First-principles data

rev-vdW-DF2//r²SCAN+rVV10 gives MoOCl4 adsorbed on a full inhibitor layer of bis(dimethylamino)dimethylsilane (bound by SiMe2(NMe2)2 + H* → SiC4H12N* + C2H7N; 2.1 per nm²), less one molecule per cell, on amorphous SiO2 surface with an OH density of 4.1 nm⁻² (1.45 nm² supercell) (remark: not checked against measurements; one patch of a glass that a learned potential made; the adsorbed precursor is ionized, so this holds only at about one per cell; the reference layer relaxed to a lower form; the slab has a lower form) an energy of molecular adsorption, with negative values meaning bound of -0.64 eV.